Calculated properties

When tetragonal titanium vanadium manganese carbide TiVMnC in I4mm, no. 107 is calculated with r²SCAN, the shear modulus of elasticity is 121 GPa and the E is 284 GPa.
We ran r²SCAN on tetragonal ruthenium tungsten oxide RuWO4(110) in P-421m, no. 113 and found that its surface energy per unit area is 1.18 J m-2.
When orthorhombic sodium titanium niobium telluride Na2Ti2NbTe5 in Pmm2, no. 25 is calculated with r²SCAN, the highest magnetic moment on any atom is 1.16 Bohr magnetons, the saturation magnetisation μ_0M_s is 0.00 T, the absolute value of the spin polarization at E_F is 0.00 % and the E(lowest non-FM order) − E(FM) is -13 meV per magnetic atom.
When CaSc2O4 in Fd-3m is calculated with r²SCAN, the magnetic moment per atom is 0.00 μB per atom.
We ran r2SCAN+U+rVV10 on rhombohedral cobalt rhodium fluoride CoRh2F12 in R-3, no. 148 and found that its ΔH_f is -1.71 eV per atom.
We ran r²SCAN on tetragonal lanthanum palladium vanadium oxide LaPd2VO6 in P42/mcm, no. 132 and found that its mass density is 6.42 g/cm³, its decomposition energy (negative if stable) is 283 meV atom⁻¹, its cohesive energy per atom is 5.31 eV per atom and its electronic DOS g(E_F) is 0.29 per eV per atom.
We ran a test of r2SCAN's magnetic order (no splitting calculated) on tetragonal magnesium ruthenium oxide MgRuO4 in I41md, no. 109 (remark: not an altermagnet) and found that its HSE06-calculated average altermagnetic (AM) splitting of opposite-spin bands is 0.000 eV.
When tetragonal scandium carbide Sc4C3 in I4/mmm, no. 139 is calculated with r²SCAN (remark: the magnetic order is undecided), the highest magnetic moment on any atom is 0.10 Bohr magnetons, the saturation magnetisation μ_0M_s is 0.11 T and the absolute value of the spin polarization at E_F is 18 %.
We ran HSE06 on monoclinic iron indium oxide Fe3InO6 in Pc, no. 7 and found that its calculated smallest direct band-gap energy E_g,dir is 3.49 eV, its calculated E_gap with SO coupling is 3.46 eV, its mass density is 5.88 g/cm³ and its decomposition energy (negative if stable) is 35 meV atom⁻¹.
When the (10-12) facet of hexagonal HfNbMn4 intermetallic in P63mc, no. 186 is calculated with r²SCAN, the surface energy per unit area is 2.39 J m-2.
When monoclinic B14Se5 in Cm, no. 8 is calculated with DD-r2SCANH with spin-orbit coupling, the calculated E_g is 3.19 eV.
We ran r2SCAN+U on rock-salt cobalt(II) oxide and found that its magnetic moment per atom is 0.00 μB per atom.
We ran r²SCAN on Ti5Ge in P21/m and found that its highest magnetic moment on any atom is 0.59 Bohr magnetons, its saturation magnetisation μ_0M_s is 0.02 T, its absolute value of the spin polarization at E_F is 6 % and its E(lowest non-FM order) − E(FM) is -7 meV per magnetic atom.
When monoclinic lanthanum vanadium phosphide LaVP2 in C2/c, no. 15 is calculated with r2SCAN+rVV10, the average volume per atom is 20.6 Å³/atom.
We ran the learned potential PET-MAD, at its own relaxed structure and not DFT's on monoclinic silver gold oxide AgAuO2 in P2/m, no. 10 and found that its MLIP-relaxed volume is 15.52 Å³/atom, its ML-potential energy of formation for structures optimised with the same potential is -0.150 eV per atom and its MLIP energy above competing phases (MLIP-relaxed structures) is 60 meV atom⁻¹.
We ran r2SCAN+U on monoclinic lithium cobalt fluoride LiCo2F6 in C2, no. 5 and found that its average volume per atom is 10.6 Å³/atom.